| formula | space group | system | functional | formation enthalpy [eV] |
|---|---|---|---|---|
| Sc$_2$IrAl | Fm$\bar{3}$m | neutral vacancy on the scandium sublattice (V$_\text{Sc}$), 32-atom cell, chemical potentials of the pure elements | MACE-MPA-0 (machine-learned potential) | 0.20 |